Simulation summary

## (010)-oriented VAu surface [P2$_1$/m, monoclinic], 8.2 Å film
r2SCAN meta-GGA results
mean NN distance: 2.454 Å
slab thickness between the outermost nuclei: 9.056 Å
smallest interatomic separation: 2.140 Å